{"compound": "CdAlBiTe", "space_group": "Pmn21", "method": "r2SCAN+rVV10", "cell volume per atom [Å^3/atom]": 33}